DFT results

dissociation step *RhCl(CO) → *RhCl + *CO on O/Rh(111) with 7.9 O atoms per nm² already on the surface, 1.01 nm² cell by harmonic transition-state theory on r2SCAN+rVV10//rev-vdW-DF2 (remark: the same calculation in rev-vdW-DF2 missed its lab check on clean surfaces' barriers; the layer rearranges into a higher form than its reference, and a lower one may exist; the barrier may be too high, as the path starts above the reactants' lowest state; the search may have missed a lower arrangement of the layer; the slab's lower magnetic state isn't used) → log10(k<sub>f</sub>/s⁻¹) at 200 °C 1.2, log10(k<sub>f</sub>/s⁻¹) at 300 °C 3.2, log10(k<sub>f</sub>/s⁻¹) at 400 °C 4.6, log10 of the backward rate constant in site⁻¹ s⁻¹ at 300 °C and unit coverages 6.1
reaction Ru(Me-amd)* + O* → Ru(CH3NC(CH2)NCH3)* + OH* on Ru(10-11), Me-amd: N,N'-dimethylacetamidinate by harmonic transition-state theory on rev-vdW-DF2 (remark: this method missed its lab check on barriers; the barrier may be too low, as DFT didn't follow the whole path) → log10 of the forward rate constant in site⁻¹ s⁻¹ at 200 °C and unit coverages 3.2, log10 of the forward rate constant in site⁻¹ s⁻¹ at 300 °C and unit coverages 4.9, log10 of the forward rate constant in site⁻¹ s⁻¹ at 400 °C and unit coverages 6.1, log10 of the backward rate constant in site⁻¹ s⁻¹ at 300 °C and unit coverages 6.6
the reaction SiBr3I* → SiBr3* + I* on Si-terminated tetragonal WSi2(112) by harmonic transition-state theory on r2SCAN+rVV10//rev-vdW-DF2 (remark: the same calculation in rev-vdW-DF2 missed its lab check on barriers; an adsorbate has partly split) → log10(k<sub>f</sub>/s⁻¹) at 200 °C 9.1, log10(k<sub>f</sub>/s⁻¹) at 300 °C 9.6, log10(k<sub>f</sub>/s⁻¹) at 400 °C 10.0
the reaction Si2H6* → SiH3SiH2* + H* on Si-terminated MnP-type RhSi(011) (axes b < a < c) by harmonic transition-state theory on rev-vdW-DF2 (remark: this method missed its lab check on barriers; no saddle, as the path falls straight to the products) → log10(k<sub>f</sub>/s⁻¹) at 200 °C 12.5, log10(k<sub>f</sub>/s⁻¹) at 300 °C 12.6, log10(k<sub>f</sub>/s⁻¹) at 400 °C 12.7, log10 of the probability of reaction per surface impingement from the gas at 300 °C 0.0
the reaction CH2C(N)CH2O* + O* → CH2C(N)CHO* + OH* on Cu(111) by harmonic transition-state theory on r2SCAN+rVV10//rev-vdW-DF2 (remark: the same calculation in rev-vdW-DF2 missed its lab check on barriers) → log10 of the forward rate constant in site⁻¹ s⁻¹ at 200 °C and unit coverages 1.3, log10 of the forward rate constant in site⁻¹ s⁻¹ at 300 °C and unit coverages 3.3, log10 of the forward rate constant in site⁻¹ s⁻¹ at 400 °C and unit coverages 4.7, log10 of the backward rate constant in site⁻¹ s⁻¹ at 300 °C and unit coverages -1.0
breakdown of Ir(CH<sub>2</sub>CHCH<sub>2</sub>)(CO)<sub>3</sub> already adsorbed on iridium (111) into Ir(CH<sub>2</sub>CHCH<sub>2</sub>)(CO)<sub>2</sub>* and CO* by harmonic transition-state theory on rev-vdW-DF2 (remark: this method missed its lab check on barriers; a bond is so stretched that an adsorbate may be little more than its pieces; a ligand is bound by another atom than usual; it probably has a faster way to split) → log10(k<sub>f</sub>/s⁻¹) at 200 °C 12.3, log10(k<sub>f</sub>/s⁻¹) at 300 °C 12.5, log10(k<sub>f</sub>/s⁻¹) at 400 °C 12.6
the reaction Mo(cyclo[C(CH2)CHCHCHCHCH])(PhMe)* → Mo(PhMe)* + cyclo[C(CH2)CHCHCHCHCH]* on Mo(110) by harmonic transition-state theory on RPBE//rev-vdW-DF2 (remark: the saddle has no imaginary mode on a rigid slab; the barrier may be far too high, as the path may not begin at the reactant's lowest pose) → log10(k<sub>f</sub>/s⁻¹) at 200 °C 1.5, log10(k<sub>f</sub>/s⁻¹) at 300 °C 3.7, log10(k<sub>f</sub>/s⁻¹) at 400 °C 5.2, log10 of the backward rate constant in site⁻¹ s⁻¹ at 300 °C and unit coverages -3.1
loss of one H atom from adsorbed CH<sub>3</sub>NH to the Ni(111) surface, leaving CH<sub>2</sub>NH* and H* by harmonic transition-state theory on optB88-vdW//rev-vdW-DF2 (remark: the same calculation in rev-vdW-DF2 missed its lab check on barriers) → log10(k<sub>f</sub>/s⁻¹) at 200 °C 5.8, log10(k<sub>f</sub>/s⁻¹) at 300 °C 7.1, log10(k<sub>f</sub>/s⁻¹) at 400 °C 7.9, log10 of the backward rate constant in site⁻¹ s⁻¹ at 300 °C and unit coverages 7.9
TiF<sub>3</sub>(ads) → TiF<sub>2</sub>(ads) + F(ads) on Al-terminated Al<sub>3</sub>Ti(110) by harmonic transition-state theory on rev-vdW-DF2 (remark: this method missed its lab check on barriers) → log10(k<sub>f</sub>/s⁻¹) at 200 °C 6.2, log10(k<sub>f</sub>/s⁻¹) at 300 °C 7.4, log10(k<sub>f</sub>/s⁻¹) at 400 °C 8.3, log10 of the backward rate constant in site⁻¹ s⁻¹ at 300 °C and unit coverages 10.9
the reaction CCCHCO* → CHCC* + CO* on Si-terminated CoSi2(111) by harmonic transition-state theory on r2SCAN+rVV10//rev-vdW-DF2 (remark: the same calculation in rev-vdW-DF2 missed its lab check on barriers) → log10(k<sub>f</sub>/s⁻¹) at 200 °C 3.6, log10(k<sub>f</sub>/s⁻¹) at 300 °C 5.4, log10(k<sub>f</sub>/s⁻¹) at 400 °C 6.7, log10 of the backward rate constant in site⁻¹ s⁻¹ at 300 °C and unit coverages 1.2
the reaction SiBrCl2* → SiBrCl* + Cl* on Si-terminated C49-TiSi2(021) (axes a < c < b) by harmonic transition-state theory on rev-vdW-DF2 (remark: this method missed its lab check on barriers; the saddle has no imaginary mode on a rigid slab; the barrier may be too low, as DFT didn't follow the whole path) → log10(k<sub>f</sub>/s⁻¹) at 200 °C 8.6, log10(k<sub>f</sub>/s⁻¹) at 300 °C 9.3, log10(k<sub>f</sub>/s⁻¹) at 400 °C 9.8, log10 of the backward rate constant in site⁻¹ s⁻¹ at 300 °C and unit coverages 3.8
reaction Ni(tmeda)(C2H5)Cl* + H* → Ni(tmeda)Cl* + C2H6* on Al/Ni-terminated NiAl(110), tmeda: tetramethylethylenediamine by harmonic transition-state theory on rev-vdW-DF2 (remark: this method missed its lab check on barriers; further bonds break past the saddle) → log10 of the forward rate constant in site⁻¹ s⁻¹ at 200 °C and unit coverages 4.9, log10 of the forward rate constant in site⁻¹ s⁻¹ at 300 °C and unit coverages 6.4, log10 of the forward rate constant in site⁻¹ s⁻¹ at 400 °C and unit coverages 7.5, log10 of the backward rate constant in site⁻¹ s⁻¹ at 300 °C and unit coverages -7.7
CH<sub>3</sub>NH* → CH<sub>3</sub>* + NH* on Al/Co-terminated CoAl(110) by harmonic transition-state theory on r2SCAN+rVV10//rev-vdW-DF2 (remark: the same calculation in rev-vdW-DF2 missed its lab check on barriers; the slab's lower magnetic state isn't used) → log10(k<sub>f</sub>/s⁻¹) at 200 °C -0.4, log10(k<sub>f</sub>/s⁻¹) at 300 °C 1.9, log10(k<sub>f</sub>/s⁻¹) at 400 °C 3.6, log10 of the backward rate constant in site⁻¹ s⁻¹ at 300 °C and unit coverages -6.1
reaction Ta(N(CH3)2)3(NH3)* → Ta(N(CH3)2)3(NH2)* + H* on N-terminated ε-TaN(10-11) by harmonic transition-state theory on optB88-vdW//rev-vdW-DF2 (remark: the same calculation in rev-vdW-DF2 missed its lab check on barriers) → log10(k<sub>f</sub>/s⁻¹) at 200 °C 9.6, log10(k<sub>f</sub>/s⁻¹) at 300 °C 10.2, log10(k<sub>f</sub>/s⁻¹) at 400 °C 10.7, log10 of the backward rate constant in site⁻¹ s⁻¹ at 300 °C and unit coverages -5.0
splitting of chemisorbed SiICH3 into adsorbed SiCH3 and an iodine adatom on Si-terminated Mo3Si(110) by harmonic transition-state theory on optB88-vdW//rev-vdW-DF2 (remark: the same calculation in rev-vdW-DF2 missed its lab check on barriers) → log10(k<sub>f</sub>/s⁻¹) at 200 °C 12.0, log10(k<sub>f</sub>/s⁻¹) at 300 °C 12.2, log10(k<sub>f</sub>/s⁻¹) at 400 °C 12.3, log10 of the backward rate constant in site⁻¹ s⁻¹ at 300 °C and unit coverages 10.6